Calculated properties

HSE06 + SOC run on half-Heusler PbAuY, n-type conduction finished: Seebeck coefficient at 600 K (doping 1e+18 per cm³) = -40 μV/K, Seebeck coefficient at 600 K (doping 1e+19 per cm³) = -45 μV/K, Seebeck coefficient at 600 K (doping 1e+20 per cm³) = -82 μV/K, Seebeck coefficient at 600 K (doping 1e+21 per cm³) = -69 μV/K
HSE06 + SOC run on V2Bi4O11 (Cm, no. 8), n-type conduction finished: Seebeck coefficient at 600 K (doping 1e+18 per cm³) = -667 μV/K, Seebeck coefficient at 600 K (doping 1e+19 per cm³) = -469 μV/K, Seebeck coefficient at 600 K (doping 1e+20 per cm³) = -275 μV/K, Seebeck coefficient at 600 K (doping 1e+21 per cm³) = -105 μV/K
HSE06 + SOC run on Ca2Si5N8 (Cc, no. 9), valence-band holes finished: Seebeck coefficient at 600 K (doping 1e+18 per cm³) = 750 μV/K, Seebeck coefficient at 600 K (doping 1e+19 per cm³) = 551 μV/K, Seebeck coefficient at 600 K (doping 1e+20 per cm³) = 353 μV/K, Seebeck coefficient at 600 K (doping 1e+21 per cm³) = 154 μV/K
HSE06 + SOC run on IrAsP (P2_1/c, no. 14), n-type conduction finished: Seebeck coefficient at 600 K (doping 1e+18 per cm³) = -622 μV/K, Seebeck coefficient at 600 K (doping 1e+19 per cm³) = -425 μV/K, Seebeck coefficient at 600 K (doping 1e+20 per cm³) = -238 μV/K, Seebeck coefficient at 600 K (doping 1e+21 per cm³) = -117 μV/K
r²SCAN + SOC run on NaAlGe (P4/nmm), electrons (remark: The undoped crystal's own electrons and holes change the coefficient by 10 μV/K or more up to 10²⁰ per cm³ at 300 K, up to 10²⁰ at 600 K and up to 10²⁰ at 900 K, and the second set's often at heavier doping and lower temperature too. Those values, of which some even have their sign reversed, hang on the overlap, and on giving electrons and holes the same relaxation time. r2SCAN can close a real gap. HSE06 gives these bands no gap) finished: Seebeck coefficient at 600 K (doping 1e+18 per cm³) = 51 μV/K, Seebeck coefficient at 600 K (doping 1e+19 per cm³) = 50 μV/K, Seebeck coefficient at 600 K (doping 1e+20 per cm³) = 38 μV/K, Seebeck coefficient at 600 K (doping 1e+21 per cm³) = -58 μV/K
r²SCAN + SOC run on AuPdAgF6 (P4_2nm, no. 102), n-type conduction (remark: The undoped crystal's own electrons and holes change the coefficient by 10 μV/K or more up to 10¹⁹ per cm³ at 600 K and up to 10²⁰ at 900 K, and the second set's often at heavier doping and lower temperature too. Those values hang on the gap, and on giving electrons and holes the same relaxation time. r2SCAN usually makes a gap too narrow. HSE06 gives these bands a gap of 1.04 eV) finished: Seebeck coefficient at 600 K (doping 1e+18 per cm³) = -359 μV/K, Seebeck coefficient at 600 K (doping 1e+19 per cm³) = -394 μV/K, Seebeck coefficient at 600 K (doping 1e+20 per cm³) = -298 μV/K, Seebeck coefficient at 600 K (doping 1e+21 per cm³) = -116 μV/K
HSE06 + SOC run on SiAs4Se8 (F-43m, no. 216), valence-band holes finished: Seebeck coefficient at 600 K (doping 1e+18 per cm³) = 666 μV/K, Seebeck coefficient at 600 K (doping 1e+19 per cm³) = 468 μV/K, Seebeck coefficient at 600 K (doping 1e+20 per cm³) = 275 μV/K, Seebeck coefficient at 600 K (doping 1e+21 per cm³) = 100 μV/K
r²SCAN + SOC run on cadmium silicon diphosphide chalcopyrite, n-type conduction finished: Seebeck coefficient at 600 K (doping 1e+18 per cm³) = -474 μV/K, Seebeck coefficient at 600 K (doping 1e+19 per cm³) = -282 μV/K, Seebeck coefficient at 600 K (doping 1e+20 per cm³) = -140 μV/K, Seebeck coefficient at 600 K (doping 1e+21 per cm³) = -66 μV/K
HSE06 + SOC run on Ge2TeSe (Pmc2_1, no. 26), valence-band holes finished: Seebeck coefficient at 600 K (doping 1e+18 per cm³) = 256 μV/K, Seebeck coefficient at 600 K (doping 1e+19 per cm³) = 386 μV/K, Seebeck coefficient at 600 K (doping 1e+20 per cm³) = 217 μV/K, Seebeck coefficient at 600 K (doping 1e+21 per cm³) = 78 μV/K
HSE06 + SOC run on SnZnAsP (Cc, no. 9), n-type conduction finished: Seebeck coefficient at 600 K (doping 1e+18 per cm³) = -278 μV/K, Seebeck coefficient at 600 K (doping 1e+19 per cm³) = -132 μV/K, Seebeck coefficient at 600 K (doping 1e+20 per cm³) = -131 μV/K
HSE06 + SOC run on AgCNH2S2 (I-42d), holes finished: Seebeck coefficient at 600 K (doping 1e+18 per cm³) = 780 μV/K, Seebeck coefficient at 600 K (doping 1e+19 per cm³) = 581 μV/K, Seebeck coefficient at 600 K (doping 1e+20 per cm³) = 383 μV/K, Seebeck coefficient at 600 K (doping 1e+21 per cm³) = 186 μV/K
r²SCAN + SOC run on Ga3CuP2Se2 (P-4m2, no. 115), n-type conduction (remark: The undoped crystal's own electrons and holes change the coefficient by 10 μV/K or more up to 10¹⁸ per cm³ at 900 K, and the second set's often at heavier doping and lower temperature too. Those values hang on the gap, and on giving electrons and holes the same relaxation time. r2SCAN usually makes a gap too narrow. HSE06 gives these bands a gap of 1.53 eV) finished: Seebeck coefficient at 600 K (doping 1e+18 per cm³) = -442 μV/K, Seebeck coefficient at 600 K (doping 1e+19 per cm³) = -262 μV/K, Seebeck coefficient at 600 K (doping 1e+20 per cm³) = -127 μV/K, Seebeck coefficient at 600 K (doping 1e+21 per cm³) = -77 μV/K
r²SCAN + SOC run on In2Cu2SiS6 (Cc, no. 9), n-type conduction (remark: The undoped crystal's own electrons and holes change the coefficient by 10 μV/K or more up to 10¹⁸ per cm³ at 900 K, and the second set's often at heavier doping and lower temperature too. Those values hang on the gap, and on giving electrons and holes the same relaxation time. r2SCAN usually makes a gap too narrow. HSE06 gives these bands a gap of 1.69 eV) finished: Seebeck coefficient at 600 K (doping 1e+18 per cm³) = -396 μV/K, Seebeck coefficient at 600 K (doping 1e+19 per cm³) = -208 μV/K, Seebeck coefficient at 600 K (doping 1e+20 per cm³) = -73 μV/K
HSE06 + SOC run on Zn3Ba2As2O2 (I4/mmm, no. 139), n-type conduction finished: Seebeck coefficient at 600 K (doping 1e+18 per cm³) = -462 μV/K, Seebeck coefficient at 600 K (doping 1e+19 per cm³) = -270 μV/K, Seebeck coefficient at 600 K (doping 1e+20 per cm³) = -107 μV/K
r²SCAN + SOC run on Zn3HgSe4 (Pmn2_1, no. 31), n-type conduction finished: Seebeck coefficient at 600 K (doping 1e+18 per cm³) = -298 μV/K, Seebeck coefficient at 600 K (doping 1e+19 per cm³) = -128 μV/K
r²SCAN + SOC run on RuVAs (F-43m, no. 216), valence-band holes (remark: The undoped crystal's own electrons and holes change the coefficient by 10 μV/K or more up to 10¹⁹ per cm³ at 600 K and up to 10²⁰ at 900 K, and the second set's often at heavier doping and lower temperature too. Those values, of which some even have their sign reversed, hang on the gap, and on giving electrons and holes the same relaxation time. r2SCAN usually makes a gap too narrow. HSE06 gives these bands a gap of 1.08 eV) finished: Seebeck coefficient at 600 K (doping 1e+18 per cm³) = 38 μV/K, Seebeck coefficient at 600 K (doping 1e+19 per cm³) = 418 μV/K, Seebeck coefficient at 600 K (doping 1e+20 per cm³) = 335 μV/K, Seebeck coefficient at 600 K (doping 1e+21 per cm³) = 156 μV/K